Computed values

At the DFT (r2SCAN) level, a Si dangling bond (backed by two Si and one Ge, a centre of the Pb family) near the interface of SiO2 on strained Si0.75Ge0.25(001), lattice-matched in-plane to Si (0.9 Å into the Si0.75Ge0.25 from interface 1, total charge 0, reaction: Si-H + H2S → Si-SH + H2) (remark: one path at one site in one model; the products have a lower arrangement; not checked against measurements) shows a ΔE of the final state (reference: passivated site alone at q = 0 and free H2S) of 0.87 eV.